Computed values

| compound | method | remark | adsorption energy from the free atom (negative if bound) [eV] |
|---|---|---|---|
| a single Rh adatom on one layer of pseudomorphic Ru on Rh(111) | RPBE | the same calculation in r2SCAN+rVV10 missed its lab check on metal adatoms; the added element's arrangement is assumed | -4.601 |
| single W adatom on Mo(110) with 0.25 ML Co substituted into the top layer | RPBE | the same calculation in r2SCAN+rVV10 missed its lab check on metal adatoms; the added element's arrangement is assumed | -6.283 |
| lone In ad-atom on Ru(0001) | RPBE | the same calculation in r2SCAN+rVV10 missed its lab check on metal adatoms | -2.701 |
| lone Ge adatom on pristine Si(100) (asymmetric dimers, p(2×2) periodicity) | r2SCAN+rVV10 | not checked against measurements; probably depends on the cell's size | -3.858 |
| a single Ru adatom on one layer of pseudomorphic Pd on Cu(111) | RPBE | the same calculation in r2SCAN+rVV10 missed its lab check on metal adatoms; the adatom is metastable, as it's lower once it enters or rearranges the surface; the adatom is partly embedded, or the surface buckles under it; the added element's arrangement is assumed | -2.832 |
| single Cu adatom on W(110) with 0.25 ML Mn substituted into the top layer | GGA-PBEsol | the same calculation in r2SCAN+rVV10 missed its lab check on metal adatoms; the added element's arrangement is assumed | -3.975 |
| single Ru adatom on uncoated GaN(10-10) | GGA-PBEsol | the same calculation in r2SCAN+rVV10 missed its lab check on metal adatoms | -3.660 |
| single Cu adatom on Co(0001) with 0.25 ML Ti substituted into the top layer | RPBE | the same calculation in r2SCAN+rVV10 missed its lab check on metal adatoms; the added element's arrangement is assumed | -2.906 |